First-principles data

Crystal, System, Theory, Remark, Normal kinetic energy of the departing fragment at 137.63 fs [eV], Normal kinetic energy of the departing fragment at 170.62 fs [eV], Normal kinetic energy of the departing fragment at 200.13 fs [eV], Normal kinetic energy of the departing fragment at 228.26 fs [eV], Normal kinetic energy of the departing fragment at 258.12 fs [eV]
"a-HfO2 with OH at 6.7 per nm², then fluorine-substituted (F for OH, 0.8 per nm²)", "recoil ejection of HfF from the surface, simulated at 0 K in a 1.19 nm² cell, one trajectory: HfF (6 Hf-O bonds to the surface, Hf 1.67 Å below the highest atom) kicked as a whole along the outward normal with 15.4 eV, the departing fragment being the kicked atoms plus any ligands held on them, less any that have broken away", r²SCAN molecular dynamics, "may be off, as the trajectory didn't conserve energy well; a learned potential made the glass", 2.62, 2.36, 3.61, 2.93, 2.62